Computed values

We ran finite-field PBEsol on those unreacted Si-H bonds that were held in place (9 per cell) around the step GeH3* → GeH* + H2(g) (at two bonded surface atoms (Ge-GeH3 and Ge-H)) on otherwise H-passivated (110) surface of Si (1.3 nm² cell) (remark: not checked against measurements; the product may have lower forms; each bond is taken as a local mode) and found that its combined infrared band strength of their stretches following the step, for polarisation normal to the surface is 45 km/mol.
When those unreacted O-H bonds that were held in place (1 per cell) around the step O-HfCl3* + Me2NNH2 → O-HfCl2(NHNMe2)* + HCl (earlier: HfCl4 binds at O-H and loses Cl as HCl) on hydroxylated (101) face of α-cristobalite SiO2 with 4.9 OH nm⁻² present as single silanols (1.6 nm² cell) is calculated with finite-field PBEsol (remark: not checked against measurements; the product may have lower forms; each bond is taken as a local mode), the combined infrared band strength of their stretches following the step, for polarisation normal to the surface is 160 km/mol.